Simulation summary

amorphous SiBCN with 8% H (modelled as Si28B24N54C8H10), one H2 molecule, at one cell's lowest site, centred 2.82 Å from the nearest atom of the undisturbed glass, closest contact H to H 2.68 Å | r2SCAN+rVV10 (remark: not checked against measurements; the glass is a bond-switching model; for the intact gas, which may also react with the glass) | solution energy E_sol (gas-phase reference, negative = bound): -0.18 eV | solution-energy zero-point correction ΔE_ZPE: 0.05 eV
Ta2O5 in non-crystalline form, one N2 molecule, most stable site in a single supercell, center 2.61 Å from the nearest unperturbed host atom, shortest guest–host distance d(N–O) = 2.59 Å | rev-vdW-DF2 on r2SCAN+rVV10 geometries (remark: not checked against measurements; a learned potential made the glass) | solution energy E_sol (gas-phase reference, negative = bound): 0.07 eV
hybrid organosilica glass (SiCOH) with CH2 substituted for one in four bridging oxygens (simulation cell Si32C16O48H32), one Kr atom, most stable site in a single supercell, center 2.74 Å from the nearest unperturbed host atom, shortest guest–host distance d(Kr–H) = 2.86 Å | PBE0-D3(BJ) on r2SCAN+rVV10 geometries (remark: not checked against measurements; the glass is a bond-switching model) | solution energy E_sol (gas-phase reference, negative = bound): -0.26 eV
hydrogenated amorphous silicon carbon nitride (SiCN:H) with 39 at.% H (model composition Si36N22C28H54), one NO molecule, most stable site in a single supercell, center 2.24 Å from the nearest unperturbed host atom, shortest guest–host distance d(N–H) = 2.24 Å | rev-vdW-DF2 on r2SCAN+rVV10 geometries (remark: not checked against measurements; the glass is a bond-switching model; the search can miss sites where the gas takes an electron or reacts) | solution energy E_sol (gas-phase reference, negative = bound): -0.28 eV
IrO2 (iridium(IV) oxide) (#136), F at a vacancy trap on the Ir sublattice, F next to 2 Ir and 1 O, host O displaced off the lattice sites, including the vacancy's formation, F taken from HF with release of H2, removed Ir referred to the pure element | RPBE on rescaled r2SCAN geometries (remark: not checked against measurements) | solution energy without ZPE correction: 6.10 eV | energy of dissolution (r2SCAN ZPVE included): 6.06 eV
RuAl (ruthenium monoaluminide) (#221), He at a vacancy trap on the Al sublattice, He next to 7 Al and 7 Ru, one Ru atom moved from its own site to a site of Al, including the vacancy's formation, He taken from He gas, removed Al referred to the pure element | r²SCAN (remark: not checked against measurements) | solution energy without ZPE correction: 5.54 eV | E_sol (with ZPE): 5.62 eV
ZrN (Fm-3m), Li on Zr's site | r²SCAN (remark: not checked against measurements) | dissolution energy of Li with elemental bulk Li and Zr as reference states: 1.02 eV
ZrSiO4 in non-crystalline form, one He atom, most stable site in a single supercell, center 2.78 Å from the nearest unperturbed host atom, shortest guest–host distance d(He–O) = 2.79 Å | r2SCAN+rVV10 (remark: not checked against measurements; a learned potential made the glass) | solution energy E_sol (gas-phase reference, negative = bound): -0.04 eV | solution-energy zero-point correction ΔE_ZPE: 0.02 eV
Si42C10O64 model of amorphous silicon oxycarbide containing 9 at.% carbon and no hydrogen, one Xe atom, most stable site in a single supercell, center 3.43 Å from the nearest unperturbed host atom, shortest guest–host distance d(Xe–O) = 3.47 Å | r2SCAN on r2SCAN+rVV10 geometries (remark: not checked against measurements; the glass is a bond-switching model) | solution energy E_sol (gas-phase reference, negative = bound): -0.05 eV
NiSi (Pnma), interstitial Cu | r²SCAN (remark: not checked against measurements; it pushes an atom of Ni off its site) | solution energy of Cu relative to bulk Cu: 1.74 eV
extra Ba atom in OSG (SiCOH) in which one quarter of the bridges are CH2, for q = 0, averaged over cells with only the lowest-energy site of each counted | r2SCAN+rVV10 on r2SCAN geometries (remark: not checked against measurements; the glass is a bond-switching model) | solution energy relative to bulk Ba: -0.53 eV | insertion energy relative to an isolated Ba atom: -2.73 eV
Ta2N (tantalum heminitride) (#162), interstitial molybdenum atom (Mo(i)) | optB86b-vdW on r2SCAN geometries (remark: not checked against measurements; a lower, disordered structure isn't counted; it pushes an atom of N off its site) | solution energy of Mo relative to bulk Mo: 8.07 eV
Cu atom dissolved interstitially in amorphous Ta50Si20N30, relaxed from the largest voids, site-averaged | RPBE on r2SCAN geometries (remark: not checked against measurements; a learned potential made the glass) | solution energy relative to bulk Cu: 0.52 eV
an extra Mg atom in organosilicate glass (SiCOH) with two methyl groups to three Si, charge +2, Fermi level at mid-gap, mean over cells' lowest sites | r2SCAN+rVV10 on r2SCAN geometries (remark: not checked against measurements; the glass is a bond-switching model) | solution energy relative to bulk Mg: 0.23 eV | insertion energy relative to an isolated Mg atom: -1.58 eV
methylated silica glass (SiCOH) with three Si atoms for every two methyl groups (simulation cell Si27C18O45H54), one CO molecule, most stable site in a single supercell, center 2.84 Å from the nearest unperturbed host atom, shortest guest–host distance d(O–H) = 2.72 Å | r2SCAN on r2SCAN+rVV10 geometries (remark: not checked against measurements; the glass is a bond-switching model) | solution energy E_sol (gas-phase reference, negative = bound): -0.07 eV
Ta (elemental tantalum) (#229), interstitial cobalt atom (Co(i)) | PBEsol on r2SCAN geometries (remark: not checked against measurements) | solution energy of Co relative to bulk Co: 2.61 eV
TaC (tantalum(IV) carbide) (#225), copper substitutional on carbon (CuC), rich conditions defined by equilibrium with the elemental solids or by vacancy formation energies falling to zero, other intermetallic or compound phases disregarded | PBEsol on r2SCAN geometries (remark: not checked against measurements) | heat of solution of bulk copper at the Ta-rich limit: 2.69 eV | heat of solution of bulk copper at the C-rich limit: 3.12 eV
an extra Zn atom in porous organosilicate glass (SiCOH) with two methyl groups to three Si, charge +2, Fermi level at mid-gap, mean over cells' lowest sites | r2SCAN+rVV10 on r2SCAN geometries (remark: not checked against measurements; the glass is a bond-switching model) | solution energy relative to bulk Zn: 3.60 eV | insertion energy relative to an isolated Zn atom: 1.92 eV
Zr (P63/mmc), interstitial Si | RPBE on r2SCAN geometries (remark: not checked against measurements) | solution energy of Si relative to bulk Si: 0.26 eV
Ge atom dissolved interstitially in amorphous SiO2, defect charge +1, EF at mid-gap, mean over cells (lowest-energy site in each) | r²SCAN (remark: not checked against measurements; a learned potential made the glass) | solution energy relative to bulk Ge: 2.92 eV | insertion energy relative to an isolated Ge atom: -0.96 eV
densified form of amorphous SiO2, one CO molecule, most stable site in a single supercell, center 2.85 Å from the nearest unperturbed host atom, shortest guest–host distance d(C–O) = 2.77 Å | PBE0-D3(BJ) on r2SCAN+rVV10 geometries (remark: not checked against measurements; the glass is a bond-switching model) | solution energy E_sol (gas-phase reference, negative = bound): -0.17 eV
CuAl2 (copper dialuminide) (#140), interstitial hydrogen atom (H(i)), lowest-energy site, H referenced to gas-phase H2 | RPBE on rescaled r2SCAN geometries (remark: not checked against measurements) | solution energy without ZPE correction: 0.46 eV | energy of dissolution (r2SCAN ZPVE included): 0.51 eV
hydrogenated amorphous silicon carbon nitride (SiCN:H) with 21 at.% H (model composition Si46N32C26H28), one HCl molecule, most stable site in a single supercell, center 2.26 Å from the nearest unperturbed host atom, shortest guest–host distance d(H–C) = 1.90 Å | PBE0-D3(BJ) on r2SCAN+rVV10 geometries (remark: not checked against measurements; the glass is a bond-switching model; for the intact gas, which may also react with the glass) | solution energy E_sol (gas-phase reference, negative = bound): -0.06 eV
Ti atom dissolved interstitially in amorphous Ta4N5, relaxed from the largest voids, site-averaged | RPBE on r2SCAN geometries (remark: not checked against measurements; a learned potential made the glass) | solution energy relative to bulk Ti: -1.36 eV